Simulation summary

At the r²SCAN level, La5Mg4Al (space group P4/mmm) shows a worst-axis resistivity scaling figure of merit ρ0 × λ of 71.7 ×10⁻¹⁶ Ω m² and a transport spin polarisation of -13 %.
At the r²SCAN level, Zr3Ir4Ge2Si2 (space group Immm) shows a worst-axis resistivity scaling figure of merit ρ0 × λ of 24.0 ×10⁻¹⁶ Ω m².
According to r²SCAN, HgPdRh2O6 (space group Cmmm) has a worst-axis resistivity scaling figure of merit ρ0 × λ of 48.4 ×10⁻¹⁶ Ω m² and a transport spin polarisation of -18 %.
According to r²SCAN, Mg2TiRh2 (space group Cmmm) has a worst-axis resistivity scaling figure of merit ρ0 × λ of 42.6 ×10⁻¹⁶ Ω m².
According to r²SCAN, La2PdCu5 (space group Cmcm) has a worst-axis resistivity scaling figure of merit ρ0 × λ of 32.8 ×10⁻¹⁶ Ω m².
According to r²SCAN, PdRh2Te2 (space group Ibam) has a worst-axis resistivity scaling figure of merit ρ0 × λ of 38.0 ×10⁻¹⁶ Ω m².
At the r²SCAN+rVV10 level, VTeS2 (space group P2/m) shows a worst-axis resistivity scaling figure of merit ρ0 × λ of 194 ×10⁻¹⁶ Ω m² and a transport spin polarisation of -20 %.
At the r²SCAN level, SrCu2Sb2 (space group I4/mmm) shows a worst-axis resistivity scaling figure of merit ρ0 × λ of 28.0 ×10⁻¹⁶ Ω m².
At the r²SCAN level, Ag3Au (space group Pmmm) shows a worst-axis resistivity scaling figure of merit ρ0 × λ of 10.7 ×10⁻¹⁶ Ω m².
At the r²SCAN level, LaCo2Zn2 (space group C2/m) shows a worst-axis resistivity scaling figure of merit ρ0 × λ of 32.0 ×10⁻¹⁶ Ω m².
According to r²SCAN, VMoCo6 (space group P-6m2) has a worst-axis resistivity scaling figure of merit ρ0 × λ of 31.4 ×10⁻¹⁶ Ω m² and a transport spin polarisation of -45 %.
At the r²SCAN level, Y4IrPd3 (space group Pmm2) shows a worst-axis resistivity scaling figure of merit ρ0 × λ of 29.2 ×10⁻¹⁶ Ω m².
According to r²SCAN+rVV10, SrIrSb (space group C2/m) has a worst-axis resistivity scaling figure of merit ρ0 × λ of 51.0 ×10⁻¹⁶ Ω m².
According to r²SCAN, Mn6GeSi (space group P4/mmm) has a worst-axis resistivity scaling figure of merit ρ0 × λ of 30.1 ×10⁻¹⁶ Ω m² and a transport spin polarisation of -37 %.
At the r²SCAN level, Mg4AuZn3 (space group R-3m) shows a worst-axis resistivity scaling figure of merit ρ0 × λ of 10.4 ×10⁻¹⁶ Ω m².
At the r²SCAN+rVV10 level, MnCrTe3 (space group R-3) shows a worst-axis resistivity scaling figure of merit ρ0 × λ of 48.4 ×10⁻¹⁶ Ω m² and a transport spin polarisation of 84 %.
At the r²SCAN level, Pd2Ag5Au4 (space group P2/m) shows a worst-axis resistivity scaling figure of merit ρ0 × λ of 23.3 ×10⁻¹⁶ Ω m².
According to r²SCAN, V2CoPd6 (space group Fmmm) has a worst-axis resistivity scaling figure of merit ρ0 × λ of 15.3 ×10⁻¹⁶ Ω m² and a transport spin polarisation of -10 %.
According to r²SCAN+rVV10, Ag2PSe5 (space group P1) has a worst-axis resistivity scaling figure of merit ρ0 × λ of 117 ×10⁻¹⁶ Ω m².
According to r²SCAN+rVV10, La5Ag2N2 (space group Ima2) has a worst-axis resistivity scaling figure of merit ρ0 × λ of 52.1 ×10⁻¹⁶ Ω m².
According to r²SCAN, La9Sn3N2 (space group P-3m1) has a worst-axis resistivity scaling figure of merit ρ0 × λ of 30.3 ×10⁻¹⁶ Ω m² and a transport spin polarisation of -22 %.
At the r²SCAN level, Hf6NS (space group R-3) shows a worst-axis resistivity scaling figure of merit ρ0 × λ of 37.3 ×10⁻¹⁶ Ω m².
According to r²SCAN, SnSbO4 (space group I41md) has a worst-axis resistivity scaling figure of merit ρ0 × λ of 150 ×10⁻¹⁶ Ω m².
At the r²SCAN level, YCoPdGe2 (space group I-4m2) shows a worst-axis resistivity scaling figure of merit ρ0 × λ of 27.4 ×10⁻¹⁶ Ω m².